{"formula": "Cr2 Mo1 N1 Pt1", "sg": "P4/mmm", "xc": "DFT-r2SCAN", "mean Bader basin volume (Mo) [Å³]": 13.0, "mean Bader basin volume (Cr) [Å³]": 9.8, "mean Bader basin volume (Pt) [Å³]": 21.8, "mean Bader basin volume (N) [Å³]": 8.7}
{"formula": "Tl2BiPuS4", "sg": "P2/m", "xc": "r2SCAN+rVV10", "mean Bader basin volume (Tl) [Å³]": 29.9, "mean Bader basin volume (Bi) [Å³]": 22.1, "mean Bader basin volume (Pu) [Å³]": 20.6, "mean Bader basin volume (S) [Å³]": 28.1}
{"formula": "Ni2 Ru1 Y8", "sg": "C2/m", "xc": "DFT-r2SCAN", "mean Bader basin volume (Y) [Å³]": 20.6, "mean Bader basin volume (Ni) [Å³]": 33.7, "mean Bader basin volume (Ru) [Å³]": 43.2}
{"formula": "Fe1 Sc4 Zn1", "sg": "C2/c", "xc": "DFT-r2SCAN", "mean Bader basin volume (Sc) [Å³]": 15.4, "mean Bader basin volume (Fe) [Å³]": 26.8, "mean Bader basin volume (Zn) [Å³]": 35.0}